| Compound | Case | Method | Remark | Result |
|---|---|---|---|---|
| short-circuited Rh/o-Hf₀.₅Zr₀.₅O₂/Rh heterostructure (polar Pca2_1 phase, all layers (111)-oriented) | 6 cation planes thick, ordered alloy, fcc Rh strained to fit the film, abrupt single-domain model, polarization counted from cubic fluorite, polarized from bottom to top, with one O vacancy just under cation plane 2 from the bottom (by its place in the cubic fluorite), on a site that is threefold in the bulk, one per 45 Å², neutral cell, planes counted from the interface that the polarization points away from | r2SCAN+rVV10 | not checked against measurements; the defect is spread over several sites | average cation Bader charge in cation layer 1 2.56 e; average cation Bader charge in cation layer 2 2.67 e; average cation Bader charge in cation layer 3 2.67 e; average cation Bader charge in cation layer 4 2.67 e; average cation Bader charge in cation layer 5 2.67 e; average cation Bader charge in cation layer 6 2.54 e |
| amorphous InGaZnO4 | O atom (bonded to 1 In and 3 Ga; 2.49 Å from the defect) at interstitial H (charge +1; as a hydroxyl; nearest metals Ga at 2.5 Å, Zn at 2.5 Å, Zn at 2.7 Å, Ga at 2.7 Å and Ga at 2.8 Å) | r2SCAN meta-GGA | not checked against measurements; a learned potential made the glass; includes a lasting rearrangement of the glass; without the cell's charged background, about 0.2 eV higher per unit of positive charge; with the core hole its sign may differ | O 1s BE shift (initial state only) vs. mean O BE of the defect-free film 0.23 eV; O 1s binding energy shift in the initial-state approximation, relative to the same atom without the defect 0.49 eV |
| Ti(HCl)(NH2)CpCl adsorbed on N/Ti-terminated TiN(100) | - | r2SCAN+rVV10//rev-vdW-DF2 | the same calculation in rev-vdW-DF2 missed its lab check; close to its periodic image, so may depend on the cell's size; some starts fell apart, so it may be short-lived | reaction energy of formation from solid titanium and the gases CH₄, HCl, NH₃ and H₂ 1.48 eV |
| H interstitial in amorphous In-Ga-Zn-O (In:Ga:Zn = 4:1:1) | mean value over the sites | HSE06 hybrid DFT | a learned potential made the glass; probably too shallow; leaves out levels buried in the valence band, so may be too shallow | filled Kohn-Sham level of H relative to the conduction band minimum, charge -1 -1.73 eV |